{"formula": "hydroxylated α-Al2O3(0001), with 15.3 bridging OH per nm²", "case": "band of the O-H stretch of hydrogen-bonded OH bonded to two Al and Hf (the higher in wavenumber of 2 such; one mode per cell) at the reacting site after the step O-HfCl3* + H2O → O-HfCl2(OH)* + HCl (earlier: HfCl4 binds at O-H and loses Cl as HCl), 1.4 nm² cell", "xc": "r2SCAN+rVV10", "remark": "such values missed their lab check in r2SCAN+rVV10; the product may have lower forms; rough for a hydrogen-bonded group", "anharmonic frequency (Morse estimate) [cm⁻¹]": 3209}
{"formula": "gaseous Ph⁻", "case": "anion of: phenyl radical", "xc": "ωB97M-V//ωB97X-D3(BJ)", "lowest-energy spin multiplicity": 1}
{"formula": "germanium-I", "case": "substitutional Pt dopant (Pt_{Ge})", "xc": "r2SCAN with HSE06 band edges", "remark": "an unsure finite-size correction; unreliable, as a larger cell changes the relaxation energy greatly; this method missed its lab check on levels", "avg. phonon energy (h⁺ capture at q = -1) [meV]": 25}
{"formula": "the aqueous cleavage of the Ge-Si bond of GeH2(SiH3)-SiH3 (a cluster model of SiGe) by HO2⁻ (keeping its O-O bond)", "case": "3 further explicit waters, etchant at 1 mol/L, direct path with no adduct", "xc": "LC-ωPBE-D3(BJ)/SMD//B3LYP-D4", "remark": "this method missed its lab check", "Gibbs free energy of the reactant complex relative to the separated reactants at 25 °C [kJ mol⁻¹]": 17.9, "relative Gibbs energy ΔG of the intermediate (bond cleaved, incoming group bound to the central atom, 25 °C, separated reactants as zero) [kJ mol⁻¹]": 129.0, "ΔG of TS2 vs. separated reactants (H transfer, 25 °C) [kJ mol⁻¹]": 127.5, "free energy of the product complex with respect to the isolated reactants at 25 °C [kJ mol⁻¹]": 31.9}
{"formula": "AlN(10-10), with one OH on each top Al and one H on each top N, after adsorbing 1.1 HCl per nm²", "case": "removal of one surface atom as NH3(g), cell area 0.93 nm²", "xc": "HSE06//r2SCAN+rVV10", "remark": "not checked against measurements; an upper bound; the starting surface has a lower form", "lowest removal energy found among the sites, with any ligands supplied by the surface [eV]": -0.49}
{"formula": "monoclinic zirconium dioxide", "sg": "P21/c", "case": "oxygen–zirconium divacancy (V_{O}–V_{Zr}), charge -3, spin 1/2, on the O site with 3 Zr at a mean 2.09 Å, about C1 symmetry, nucleus: O with 4 Zr at 2.11 to 2.30 Å, 2.11 Å from the atom with the most spin", "xc": "r2SCAN on HSE06 geometries", "eQV_zz/h at the ¹⁷O nucleus [MHz]": -0.89, "Voronoi spin population of the atom [electrons]": 0.013}
{"formula": "6-layer MoSe2 with AbA BcB AbA BcB AbA BcB stacking", "case": "bottom-up stacking notation, uppercase anions", "xc": "r2SCAN+rVV10", "Δz between the facing atomic planes of layers 1 and 2 (bottom layer = 1) [Å]": 3.249, "Δz between the facing atomic planes of layers 2 and 3 (bottom layer = 1) [Å]": 3.243, "Δz between the facing atomic planes of layers 3 and 4 (bottom layer = 1) [Å]": 3.241, "Δz between the facing atomic planes of layers 4 and 5 (bottom layer = 1) [Å]": 3.243, "Δz between the facing atomic planes of layers 5 and 6 (bottom layer = 1) [Å]": 3.250}
{"formula": "amorphous InGaO_x (In/Ga = 1/1)", "case": "In atom (bonded to 6 O; 2.62 Å from the defect) at interstitial H (charge +1; as a hydroxyl; nearest metals Ga at 2.4 Å, In at 2.6 Å, Ga at 2.9 Å, In at 3.0 Å and In at 3.2 Å)", "xc": "LAK on r2SCAN geometries", "remark": "such values missed their lab check, which had only other elements; a learned potential made the glass; the sign means little, as η is near 1", "C_Q (e²qQ/h) of ¹¹⁵In [MHz]": 202}
{"formula": "amorphous HfO2 film surface with an areal OH density of 6.7/nm²", "case": "reaction C3H9OSi* + H2O → C3H10OSi + OH* at a full inhibitor layer of methoxytrimethylsilane (bound by SiMe3(OMe) + H* → SiC3H9* + CH4O; 2.5 per nm²), A = 1.19 nm², P = 10 Pa", "xc": "transition-state theory on r2SCAN+rVV10", "remark": "this method missed its lab check on layers' densities and losses; one patch of a glass that a learned potential made", "Arrhenius activation energy at 250 °C, relative to the adsorbed state [eV]": 0.97, "log10 of the prefactor of the reaction from the adsorbed state in s⁻¹ at 250 °C": 12.4, "log10 of the first-order rate constant for reaction of the adsorbed species, in s⁻¹, at 250 °C": 3.0, "log10(k_rev/s⁻¹) at 250 °C": 9.5, "Ea for desorption of the gaseous product (Arrhenius, 250 °C) [eV]": 0.55, "log10 of the frequency factor for desorption of the gaseous product in s⁻¹ at 250 °C": 17.1}
{"formula": "aqueous conversion of [Pb(NO3)(OH)(H2O)2] (roughly square pyramidal, singlet, ligand bound by 2 O) to [Pb(NO3)(OH)(H2O)] (seesaw, singlet, ligand bound by 2 O)", "case": "balanced by liquid water; ligand, in any protonation state: nitrate", "xc": "PBE0-D3(BJ)/SMD//B3LYP-D4 with no outer waters", "remark": "not checked against measurements", "ΔG⦵ at 25 °C [kJ mol⁻¹]": -7.2}
{"formula": "fluorinated anatase TiO2(101), with 5.2 terminal F and 5.2 bridging F per nm²", "case": "surface O atom (bonded to 3 Ti; 2.0 Å below the surface's top heavy atom; one of 6 alike)", "xc": "HSE06 ΔSCF on r2SCAN+rVV10 geometries", "remark": "its lab check passed, but had no case like this", "O 1s core ionization energy (vacuum-level reference, calibrated using one measured peak) [eV]": 537.67, "O 1s BE shift from the substrate signal [eV]": 0.14}
{"formula": "bixbyite In2O3", "sg": "Ia-3", "case": "Mo on In's site, in its lowest form at each charge", "xc": "HSE06", "remark": "not checked against measurements", "relaxation volume in charge state +2 with the Fermi level at the valence band maximum [Å³]": -2.4, "V_rel (q = +2, EF = CBM) [Å³]": 9.5}